Calculated properties

[HSE03] Pd2NiAg3Sn2 (Pm), platinum substituting for palladium (site 2 of 2), 1 in 8: DOS near EF (about ±0.4 eV) = 0.362 states/eV per atom
[SCAN+rVV10] Hf2GaN (R-3m): DOS near EF (about ±0.4 eV) = 0.327 states/eV per atom
[DFT (LDA)] ordered Mg7In0.5Ga0.5 (P4/mmm) (remark: doubtful): DOS near EF (about ±0.4 eV) = 0.357 states/eV per atom
[DFT-r2SCAN] In2GeGa2Te5 (Cm), Al substituting for Ga (site 2 of 2), 1 in 6: DOS near EF (about ±0.4 eV) = 0.342 states/eV per atom
[vdW-DF2] Sc6Sb2As3Te (C2/m), neutral antimony-site vacancy, 36-atom cell: DOS near EF (about ±0.4 eV) = 0.429 states/eV per atom
[DFT-r2SCAN] SnGeSi4 (P-3m1): DOS near EF (about ±0.4 eV) = 0.087 states/eV per atom
[DFT-HSE06] RbF2 (I4/mmm), chlorine substituting for fluorine, 1 in 16: DOS near EF (about ±0.4 eV) = 0.763 states/eV per atom
[HSEsol] TiCoPt2Al2 (Pm): DOS near EF (about ±0.4 eV) = 0.482 states/eV per atom
[DFT-HSE06] ZrRhAl5 (P4/mmm), zinc substituting for aluminum (12-fold site), 2.5% Zn: DOS near EF (about ±0.4 eV) = 0.238 states/eV per atom
[SCAN+rVV10] ordered Zr0.5Ti1.5CS (P3m1), neutral carbon-site vacancy (next to 6 Ti), 32-atom cell: DOS near EF (about ±0.4 eV) = 0.422 states/eV per atom
[DFT-PBEsol] La2RuIr3 (P6_3/mmc), indium substituting for iridium, 5.56% In: DOS near EF (about ±0.4 eV) = 0.704 states/eV per atom
[MVS] TiV2 (Fd-3m): DOS near EF (about ±0.4 eV) = 2.276 states/eV per atom
[DFT-HSE06] Ca2CoIn8 (P4/mmm), neutral indium self-interstitial, 33-atom cell: DOS near EF (about ±0.4 eV) = 0.376 states/eV per atom
[DFT-PBEsol] Ra2PdO3 (Immm), neutral oxygen-site vacancy (next to 2 Pd), 30-atom cell: DOS near EF (about ±0.4 eV) = 0.391 states/eV per atom
[DFT-HSE06] Cu3In (I4/mmm): DOS near EF (about ±0.4 eV) = 0.227 states/eV per atom
[DFT-r2SCAN] BaSn2Ge2 (I4/mmm), neutral germanium-on-tin antisite, 25-atom cell: DOS near EF (about ±0.4 eV) = 0.365 states/eV per atom
[DFT-HSE06] YPd3Al2 (P6_3/mmc): DOS near EF (about ±0.4 eV) = 0.363 states/eV per atom
[DFT-r2SCAN] Ti2NbB4 (Immm), neutral titanium-site vacancy, 35-atom cell: DOS near EF (about ±0.4 eV) = 0.341 states/eV per atom
[DFT-HSE06] LaAl3Ge2 (P63/mmc), neutral Al-on-La antisite, 48-atom cell: DOS near EF (about ±0.4 eV) = 0.342 states/eV per atom
[DFT (LDA)] Mg5Zn4Al4 (P-1): DOS near EF (about ±0.4 eV) = 0.397 states/eV per atom
[DFT-HSE06] GdAl3C3 (P6_3/mmc), neutral carbon-site vacancy (3-fold site), 42-atom cell: DOS near EF (about ±0.4 eV) = 0.092 states/eV per atom, DOS spin polarization near EF = 18.96 %, total magnetization of the cell = 43.51 μB, highest spin magnetic moment among all atomic sites = 7.066 μB
[DFT-PBEsol] FeCo2 (R3m), aluminum substituting for cobalt (16-fold site), 1 in 16: DOS near EF (about ±0.4 eV) = 1.114 states/eV per atom, DOS spin polarization near EF = -43.13 %, total magnetization of the cell = 41.29 μB, highest spin magnetic moment among all atomic sites = 2.755 μB
[r2SCAN+rVV10] NbFeGe (Pnma): DOS near EF (about ±0.4 eV) = 0.680 states/eV per atom
[DFT-PBEsol] MgZrCu4 (F-43m), neutral Mg-on-Zr antisite, 24-atom cell: DOS near EF (about ±0.4 eV) = 0.475 states/eV per atom